Calculated properties

crystal; symmetry; system; method; remark; formation energy [eV per atom]
tetragonal Hf2ZrNbS8; P-4m2, tetragonal; -; DFT (LDA); doubtful: it includes the strain energy of another functional's geometry; -1.32
Au2In6Sn; P-3m1; P3m1 order with 33% unlike pairs; DFT (LDA); doubtful: it includes the strain energy of another functional's geometry; -0.16
monoclinic ordered CdS0.75Se0.25; C2/m, monoclinic; -; SevenNet-l3i5 (machine-learned potential); -; -0.50
tetragonal ordered BaZr0.5Hf0.5O3; P4/mmm, tetragonal; -; MACE-MPA-0 (machine-learned potential); -; -3.45
trigonal Au2AgSn3; P-3m1, trigonal; -; DFT-PBE; doubtful: it includes the strain energy of another functional's geometry; -0.11
orthorhombic Zr3ScN; Cmcm, orthorhombic; -; DFT-PBEsol; doubtful: it includes the strain energy of another functional's geometry; -0.81
triclinic ordered Mg0.5Cd0.25Zn0.25Te; P1, triclinic; -; r²SCAN+D3(BJ)-ATM; doubtful: it includes the strain energy of another functional's geometry; -0.77
orthorhombic PbMgSSe; Pmm2, orthorhombic; -; PET-OMAD-S (machine-learned potential); -; -0.82